## t-phase Hf$_{0.5}$Zr$_{0.5}$O$_2$ (space group P42/nmc) with 3.12 cation% Sr and 6.25 cation% Ta, relaxed lattice parameters and positions (zero stress), one Zr$_{15}$Hf$_{14}$Ta$_2$SrO$_{64}$ SQS, no configurational averaging
DFT-LDA results
remark: the same calculation in r2SCAN+rVV10 missed its lab check; the tetragonal cell is distorted, and is tetragonal only on average
energy relative to the polar orthorhombic Pca2_1 phase: 26.3 meV per formula unit

## initially bare monoclinic HfO2(-111), after replacing 6.9 O per nm² by 2 Br each, reaction O(surface) + 2 HBr(g) → 2 Br(surface) + H2O(g), 1.31 nm² cell
RPBE//r2SCAN+rVV10 results
remark: not checked against measurements; a rebuilt layer, which a real surface needn't reach
ΔE$_r$ averaged over coverage from 0 to this value: -0.03 eV
mean energy of reaction for raising the coverage from 5.3 per nm² to this value: 0.60 eV

## amorphous In-Ga oxide (In:Ga = 1:1), O atom (bonded to 2 In and 1 Ga; 3.58 Å from the defect) at an O vacancy (charge +2; the missing O was bonded to 2 In and 1 Ga; nearest metals In at 2.1 Å, In at 2.7 Å, Ga at 3.0 Å, Ga at 3.0 Å and Ga at 3.2 Å)
LAK on r2SCAN geometries results
remark: such values missed their lab check; a learned potential made the glass; includes a lasting rearrangement of the glass
C_Q(¹⁷O): 5.52 MHz

## Ir(111) with no preadsorbed species, band of the antisymmetric N-C stretch of CH3 bonded to N (mixed with the rock of CH3 bonded to N; the 3rd highest in wavenumber of 3 such; 3 modes per cell) at the reacting site after the step Ti(NMe2)4 → Ti(NMe2)3* + NMe2*, slab model with a cell area of 1.0 nm²
DFT (PBEsol) results
remark: the product may have lower forms
average length of the stretching bonds: 1.460 Å

## Mg+Ge co-substituted rocksalt GaN (cation-site fractions: 8.33% Mg, 8.33% Ge), relaxed lattice parameters and positions (zero stress), one Ga$_{40}$Mg$_4$Ge$_4$N$_{48}$ SQS, no configurational averaging
r2SCAN+rVV10 results
unit-cell volume per cation site: 18.71 Å3

## Si(100)-(2×1) with every dimer capped by one OH and one H, the OH groups aligned on one side of the row, O atom (in C3HCoNO4; bonded to C; accepting an H bond from O; one of 3 alike) of reacted Co(CO)3(NO) (turned into C3HCoNO4 (with H from the slab, on Si)), coverage 0.85 × 10¹⁴ cm⁻²
r2SCAN on r2SCAN+rVV10 geometries results
remark: the surface is metastable, as it has a lower form; other products may be lower
Bader effective charge of oxygen in the ground state: -1.18 e
Bader charge of O with the core hole (hole charge included): -0.70 e
number of electrons gained by the adsorbate on core-hole formation from Bader analysis, which overestimates the charge transfer: 0.34
difference between the highest and lowest initial-state O 1s shifts of like atoms: 0.19 eV

## a shorted capacitor of tetragonal (P4mm) BaTiO3 (001) between O-ended RuO2(110) electrodes, 11 cation planes thick, ending in BaO, rutile RuO2 strained to fit the film, single domain, polarity named as it started, at the interface that the polarization points away from
r2SCAN+rVV10 results
remark: not checked against measurements; the film didn't stay uniform, so its phase and any polarization are only the starting ones; an interface reacted
areal density of O(film)–Ru(electrode) contacts: 3.8 per nm²
d$_{min}$(O_film–Ru_electrode): 1.88 Å
mean contact distance between the film's oxygen and the electrode's ruthenium atoms: 1.91 Å
areal density of Ba(film)–O(electrode) contacts: 12.7 per nm²
d$_{min}$(Ba_film–O_electrode): 2.53 Å
mean contact distance between the film's barium and the electrode's oxygen atoms: 2.82 Å

## free-standing (001) slab of antipolar orthorhombic (Pbca) Hf$_{0.5}$Zr$_{0.5}$O$_2$ with 6 cation layers, indexed on a 10.0 × 5.2 × 5.1 Å cell, Hf and Zr in alternate planes, bare, doped with 1 Si for Hf per 53 Å² cell, dopants in the second cation layer
one-shot HSE06 on r2SCAN+rVV10 orbitals and geometries results
remark: not checked against measurements
solution energy with α-cristobalite consumed and monoclinic HfO$_2$ released: 0.795 eV per Si